MgNbCo2(110) surface (Fm-3m), d_slab = 4.2 Å by SevenNet-0 (machine-learned potential) => γ_surf 1.49 J/m^2